Compound	Symmetry	Theory	Result
B36CLi3Si9	R3m	r2SCAN meta-GGA	ħω_p (intraband, unscreened) 1.89 eV; minimum principal-axis bare plasma energy ħω_p,min 1.67 eV; solar absorptance αs (opaque) 73 %; fraction of daylight transmitted by a 10-nm-thick film 82 %; width of the energy range where the principal components of Re ε differ in sign 0.00 eV; interband ε2 averaged over 800–2500 nm 8.1
ZrRuGa	P-62m	r2SCAN meta-GGA	ħω_p (intraband, unscreened) 2.29 eV; minimum principal-axis bare plasma energy ħω_p,min 1.74 eV; lowest plasmon energy ħω_pl 18.82 eV; solar absorptance αs (opaque) 46 %; fraction of daylight transmitted by a 10-nm-thick film 20 %; width of the energy range where the principal components of Re ε differ in sign 0.00 eV
thorium ruthenium silicide ThRu2Si2	I4/mmm	r2SCAN meta-GGA	ħω_p (intraband, unscreened) 4.48 eV; minimum principal-axis bare plasma energy ħω_p,min 3.58 eV; lowest plasmon energy ħω_pl 16.68 eV; solar absorptance αs (opaque) 51 %; fraction of daylight transmitted by a 10-nm-thick film 28 %; width of the energy range where the principal components of Re ε differ in sign 0.00 eV
Ti6AlBi2 intermetallic	P-62m	r2SCAN meta-GGA	ħω_p (intraband, unscreened) 1.24 eV; minimum principal-axis bare plasma energy ħω_p,min 0.78 eV; lowest plasmon energy ħω_pl 16.94 eV; solar absorptance αs (opaque) 46 %; fraction of daylight transmitted by a 10-nm-thick film 27 %; width of the energy range where the principal components of Re ε differ in sign 0.00 eV
AsC4Zr6	Cmcm	r2SCAN meta-GGA	ħω_p (intraband, unscreened) 2.54 eV; minimum principal-axis bare plasma energy ħω_p,min 1.53 eV; lowest plasmon energy ħω_pl 19.09 eV; solar absorptance αs (opaque) 51 %; fraction of daylight transmitted by a 10-nm-thick film 30 %; width of the energy range where the principal components of Re ε differ in sign 0.00 eV
Mn2As (dimanganese arsenide)	P4/nmm	r2SCAN meta-GGA	ħω_p (intraband, unscreened) 2.92 eV; minimum principal-axis bare plasma energy ħω_p,min 1.59 eV; lowest plasmon energy ħω_pl 17.50 eV; solar absorptance αs (opaque) 53 %; fraction of daylight transmitted by a 10-nm-thick film 27 %; width of the energy range where the principal components of Re ε differ in sign 0.00 eV
LaMg2Ni9	R-3m	r2SCAN meta-GGA	ħω_p (intraband, unscreened) 3.10 eV; minimum principal-axis bare plasma energy ħω_p,min 2.75 eV; lowest plasmon energy ħω_pl 11.54 eV; localized surface plasmon resonance quality factor −ε1/ε2 at 633 nm 0.34; solar absorptance αs (opaque) 35 %; fraction of daylight transmitted by a 10-nm-thick film 21 %
ZrPd3 intermetallic	Pm-3m	r2SCAN meta-GGA	ħω_p (intraband, unscreened) 2.63 eV; lowest plasmon energy ħω_pl 9.42 eV; solar absorptance αs (opaque) 43 %; fraction of daylight transmitted by a 10-nm-thick film 8 %; interband ε2 averaged over 800–2500 nm 13